Simulation summary

amorphous In-Ga-Zn-O (In:Ga:Zn = 1:3:2), O atom (bonded to 2 Ga and 1 Zn; 3.69 Å from the defect) at an O vacancy (charge 0; the missing O was bonded to 1 In, 1 Ga and 1 Zn; nearest metals Zn at 1.7 Å, In at 2.0 Å, Ga at 2.6 Å, Zn at 3.2 Å and Ga at 3.6 Å); DFT-r2SCAN (remark: not checked against measurements; a learned potential made the glass; with the core hole its sign may differ); initial-state O 1s binding-energy shift (relative to its element's mean in the defect-free film) 0.23 eV; initial-state O 1s binding-energy shift (relative to the same atom without the defect) 0.04 eV